Computed values

Crystal & Space group & Theory & Remark & Heat of formation [eV per atom] \\
\hline
La$_2$Zn$_2$SiGe & P$\bar{6}$m2 & PET-OMat-S (machine-learned potential) & - & -0.68 \\
Y$_3$HfZn$_2$Al$_6$ & R3m & PET-OMat-S (machine-learned potential) & - & -0.47 \\
Ca$_2$Ag$_2$Ni$_7$Au & Pm & r2SCAN+rVV10 & - & -0.05 \\
Rb$_2$LaReN$_4$ & I$\bar{4}$ & MS-B86bl & - & -0.45 \\
HfZrMo2N4 & P3m1 & DFT-LDA & doubtful: it includes the strain energy of another functional's geometry & -1.24 \\
Ni$_2$Zn & Immm & MACE-MPA-0 (machine-learned potential) & - & -0.13 \\
ordered Sn$_{0.4}$Ge$_{0.6}$Se & Immm & GGA-PBEsol & - & -0.31 \\
Ca$_2$PdGa$_3$ & Fmmm & GGA-PBEsol & - & -0.60 \\
ZrScTi$_2$Ni$_8$Al$_4$ & I4/mmm & r2SCAN meta-GGA & - & -0.64 \\
LiBSe2 & I-42d & HSE06 hybrid DFT & - & -0.66 \\
Mo2SnB & R3m & RPA@r2SCAN & - & -0.13 \\
BaSrIn4O8 & P-31m & MS2 & doubtful: it includes the strain energy of another functional's geometry & -1.83 \\